Computed values

Task: estimate the DFT-PBEsol result for tetragonal CsNa2CuSe2 [P4mm] (in the CsNa2CuTe2 lattice).
Answer: average nearest-neighbor distance 2.748 Å and first-shell ⟨d⟩ at the Se site 2.725 Å